DFT results

Rh (111)/Y₂Si₂O₇ (111); r²SCAN+rVV10 (remark: this method failed a lab check: a work of adhesion's change between two substrates); work of separation 1.00 J/m2; work of adhesion W_ad (at most 2γ_metal) 1.00 J/m2; wetting angle θ 129 deg
a-HfO₂ gate dielectric on Si; dielectric-dependent PBE0 (remark: a learned potential made the glass; this method failed its lab check); computed gate dielectric bandgap 6.232 eV